Calculated properties

α-cristobalite SiO2(101) with 4.9 single silanols per nm², band of the rock of CH3 bonded to Si (mixed with the bend of OH bonded to Si; the highest in wavenumber of 3 such; 4 modes per cell) at the reacting site after the step O-H* + SiMe3(NMe2) → O-SiMe3* + HNMe2, 1.6 nm² cell
functional: r2SCAN+rVV10
remark: such values missed their lab check in r2SCAN+rVV10; the product may have lower forms
intensity-weighted centroid of the harmonic frequencies: 874 cm^-1
harmonic vibrational frequency upon H-to-D isotopic substitution: 759 cm^-1

Ru(0001), with a quarter layer of O in hcp hollows (2×2), gain peak (mostly the C-C stretch of CH bonded to two C and Pt; the 3rd highest in wavenumber of 3 such) in the infrared difference spectrum (after less before, reacting groups only, field normal to the surface, 20 cm-1 line width) of the step Pt(MeCp)Me3 → Pt(MeCp)Me2* + Me*, 1.0 nm² cell
functional: r2SCAN+rVV10
remark: such values missed their lab check in r2SCAN+rVV10; the product may have lower forms
harmonic normal-mode frequency: 1255 cm^-1